Computed values

transition-state theory on rev-vdW-DF2//r2SCAN+rVV10 run on α-cristobalite SiO2(101) with a single-silanol density of 4.9 × 10^14 cm⁻², etch step (*CH2)(*O)2SiF + H2O(g) → (*O)2SiF(OH) + *CH3 (H2O breaking the Si-C back bond; CH2 in place of one of the site's O neighbours), periodic surface cell, 1.63 nm² in area (remark: r2SCAN+rVV10 missed its lab check on barriers) finished: base-10 logarithm of the forward rate per unoccupied site in s⁻¹, from the gas at 1 Torr, 25 °C = -29.5, base-10 logarithm of the forward rate per unoccupied site in s⁻¹, from the gas at 1 Torr, 250 °C = -16.0, base-10 logarithm of the forward rate per unoccupied site in s⁻¹, from the gas at 1 Torr, 600 °C = -8.8, base-10 logarithm of the forward rate constant in s⁻¹ at 25 °C, with the adsorbed state as the initial state = -27.0, base-10 logarithm of the forward rate constant in s⁻¹ at 250 °C, with the adsorbed state as the initial state = -10.2, base-10 logarithm of the forward rate constant in s⁻¹ at 600 °C, with the adsorbed state as the initial state = -1.2